Relaxed structures from a DFT study of these cases:
- the reaction Mn(NMe2)* + Cl* + HNMe2(g) → Mn(NMe2)2* + HCl(g) at a top Mn atom (originally bonded to 5 Cl) on MnCl2(10-14)
- the reaction Mn(NMe2)2* → Mn vacancy + Mn(NMe2)2(g) at a top Mn atom (originally bonded to 5 Cl) on MnCl2(10-14)
- the reaction Mn* + 2 Cl* → Mn vacancy + MnCl2(g) at a top Mn atom (originally bonded to 5 Cl) on MnCl2(10-14)
- the reaction Mn* + 2 Cl* + 2 HNMe2(g) → Mn vacancy + Mn(NMe2)2(g) + 2 HCl(g) at a top Mn atom (originally bonded to 5 Cl) on MnCl2(10-14)
- the etch reaction MnCl2(s) + 2 HNMe2(g) → Mn(NMe2)2(g) + 2 HCl(g) of bulk MnCl2 (R-3m)
- a top Mn atom (originally bonded to 5 Cl) carrying 1 NMe2 (the surface has 1 Cl fewer) on MnCl2(10-14)
- a top Mn atom (originally bonded to 5 Cl) carrying 2 NMe2 (the surface has 2 Cl fewer) on MnCl2(10-14)

They can include metastable forms and reference structures, such as a clean host or a free molecule. Learned potentials proposed many of the starting structures, and made any amorphous part.

A slab (C4Cl46H12Mn24N2, net moment 120 μB), relaxed in r2SCAN+rVV10 with the first 18 atoms held:
88
Lattice="13.1473 0 0 5.2802 12.0403 0 0 0 27.5" pbc="T T F"
Cl 13.055 0.14 6
Cl 2.979 2.147 6
Cl 6.051 4.154 6
Cl 9.121 6.161 6
Cl 12.193 8.168 6
Cl 15.264 10.174 6
Cl 8.175 0.903 6.336
Cl 11.246 2.909 6.336
Cl 14.317 4.916 6.336
Cl 4.241 6.923 6.336
Cl 7.312 8.93 6.336
Cl 10.383 10.937 6.336
Mn 10.707 0.38 6.488
Mn 13.779 2.386 6.488
Mn 3.703 4.393 6.488
Mn 6.774 6.4 6.488
Mn 9.845 8.407 6.488
Mn 12.916 10.414 6.488
Mn 8.018 1.138 8.831
Mn 11.09 3.15 8.82
Mn 14.165 5.154 8.832
Mn 4.092 7.16 8.834
Mn 7.16 9.161 8.828
Mn 10.228 11.171 8.836
Cl 10.53 0.665 8.931
Cl 5.535 1.574 8.907
Cl 13.589 2.663 8.93
Cl 8.604 3.59 8.867
Cl 3.512 4.661 8.924
Cl 11.684 5.603 8.863
Cl 6.593 6.667 8.916
Cl 14.765 7.603 8.907
Cl 9.672 8.682 8.916
Cl 4.69 9.607 8.94
Cl 12.747 10.697 8.925
Cl 7.746 11.603 8.938
Cl 7.971 1.25 11.389
Cl 11.005 3.279 11.371
Mn 8.509 3.713 11.412
Cl 6.006 4.136 11.396
Cl 14.079 5.242 11.388
Mn 11.609 5.742 11.407
Cl 9.102 6.189 11.354
Cl 4.038 7.19 11.385
Cl 12.23 8.203 11.395
Cl 7.152 9.178 11.372
Cl 10.219 11.232 11.386
Mn 5.47 1.637 11.481
Cl 2.955 2.074 11.488
Mn 14.732 7.688 11.482
Mn 4.689 9.641 11.522
Cl 15.341 10.166 11.488
Mn 7.712 11.62 11.52
Cl 13.073 0.113 11.613
H 10.207 1.414 13.395
H 13.03 3.256 13.385
Mn 5.828 4.349 13.842
Mn 8.927 6.461 13.793
Mn 12.103 8.454 13.84
Cl 8.414 3.915 13.916
Cl 11.463 5.911 13.914
Cl 5.422 1.803 13.977
Mn 2.792 2.113 13.956
Cl 14.599 7.798 13.976
Cl 4.694 9.582 13.982
Mn 15.375 10.332 13.956
Cl 7.76 11.591 13.982
Mn 13.008 0.22 14.117
Cl 3.497 4.445 14.425
Cl 6.584 6.591 14.357
Cl 9.746 8.661 14.352
Cl 12.957 10.623 14.432
C 10.172 1.201 14.465
C 13.246 3.214 14.454
H 9.119 1.065 14.747
H 13.798 4.126 14.721
N 10.982 0.016 14.771
N 14.003 1.997 14.771
H 10.532 2.089 14.999
H 12.292 3.251 14.994
C 1.066 1.94 16.228
C 16.245 11.838 16.229
H 1.612 1.032 16.502
H 16.851 10.966 16.493
H 1.635 2.808 16.593
H 15.224 11.674 16.604
H 11.361 0.667 16.773
H 13.259 1.941 16.774

A slab (C4Cl46H12Mn24N2, net moment 120 μB), relaxed in r2SCAN+rVV10 with the first 18 atoms held:
88
Lattice="13.1473 0 0 5.2802 12.0403 0 0 0 27.5" pbc="T T F"
Cl 13.055 0.14 6
Cl 2.979 2.147 6
Cl 6.051 4.154 6
Cl 9.121 6.161 6
Cl 12.193 8.168 6
Cl 15.264 10.174 6
Cl 8.175 0.903 6.336
Cl 11.246 2.909 6.336
Cl 14.317 4.916 6.336
Cl 4.241 6.923 6.336
Cl 7.312 8.93 6.336
Cl 10.383 10.937 6.336
Mn 10.707 0.38 6.488
Mn 13.779 2.386 6.488
Mn 3.703 4.393 6.488
Mn 6.774 6.4 6.488
Mn 9.845 8.407 6.488
Mn 12.916 10.414 6.488
Cl 7.743 11.617 8.747
Mn 8.007 1.153 8.836
Mn 11.079 3.16 8.822
Mn 14.164 5.16 8.84
Mn 4.08 7.156 8.841
Mn 7.154 9.128 8.816
Mn 10.267 11.171 8.827
Cl 10.525 0.667 8.927
Cl 13.594 2.662 8.932
Cl 8.585 3.597 8.852
Cl 3.513 4.657 8.925
Cl 11.691 5.606 8.882
Cl 6.591 6.662 8.925
Cl 14.767 7.612 8.91
Cl 9.67 8.696 8.919
Cl 12.75 10.695 8.931
Cl 5.518 1.564 8.958
Cl 4.702 9.6 8.951
Mn 7.646 11.745 11.172
Cl 10.977 3.269 11.347
Cl 7.976 1.246 11.378
Mn 8.496 3.729 11.406
Cl 5.987 4.128 11.41
Cl 14.1 5.253 11.389
Cl 9.112 6.201 11.351
Cl 4.047 7.196 11.387
Cl 12.23 8.193 11.398
Cl 7.183 9.29 11.363
Cl 10.102 11.245 11.394
Mn 11.628 5.702 11.458
Mn 14.731 7.701 11.492
Cl 15.351 10.187 11.506
Cl 13.128 0.094 11.62
Mn 5.486 1.631 11.588
Cl 2.927 2.049 11.617
Mn 4.683 9.632 11.557
H 10.012 1.415 13.49
H 7.919 11.223 13.463
Mn 8.912 6.443 13.793
Mn 12.095 8.429 13.846
Cl 8.443 3.941 13.901
Mn 5.807 4.306 13.874
Cl 11.466 5.933 13.944
Cl 5.557 1.834 14.015
Mn 2.29 2.387 14.024
Cl 14.61 7.825 13.982
Cl 4.684 9.624 13.993
Mn 15.343 10.358 13.987
Mn 12.868 0.387 14.142
Cl 13.095 2.879 14.062
Cl 6.556 6.568 14.347
Cl 9.709 8.665 14.313
Cl 12.904 10.618 14.414
Cl 3.447 4.448 14.46
C 7.874 11.421 14.543
C 10.055 1.221 14.564
N 10.902 0.048 14.828
N 1.74 0.53 14.834
H 9.028 1.075 14.923
H 8.908 11.567 14.878
H 10.454 2.121 15.047
H 7.494 10.499 14.999
C 1.689 0.695 16.3
C 16.248 11.873 16.285
H 16.87 11.003 16.515
H 1.064 1.552 16.564
H 2.69 0.856 16.725
H 15.25 11.708 16.715
H 11.394 0.705 16.801
H 6.555 11.842 16.789

A molecule (C4H12MnN2, net moment 5 μB), relaxed in r2SCAN+rVV10:
19
C4H12MnN2
Mn -0.007 0.004 0.001
N 0.902 1.501 0.685
C 1.721 2.386 -0.111
C 0.874 1.922 2.067
H 1.754 2.059 -1.154
H 2.759 2.424 0.256
H 1.341 3.42 -0.1
H 0.254 1.254 2.669
H 1.881 1.931 2.513
H 0.468 2.94 2.178
N -0.908 -1.498 -0.684
C -2.255 -1.483 -1.207
C -0.341 -2.825 -0.748
H -2.689 -0.482 -1.147
H -2.918 -2.165 -0.653
H -2.288 -1.795 -2.263
H 0.684 -2.834 -0.367
H -0.921 -3.549 -0.154
H -0.312 -3.21 -1.78
